First-principles data

Crystal & Case & Method & Remark & Shortest bond length Ge-Ge [Å] & Longest bond length Ge-Ge [Å] & Bond length Ge-C (to the adsorbate) [Å] \\
\hline
bare Ge(100), with buckled dimers (p(2×2)) & surface Ge atom (bonded to 3 Ge, and to C of the adsorbate; 0.4 Å below the adsorbate-free surface's top heavy atom) beside the adsorbed product of the step InMe3 → InMe2* + Me*, coverage 0.78 per nm² & r2SCAN+rVV10 & the product may have lower forms & 2.46 & 2.51 & 1.97 \\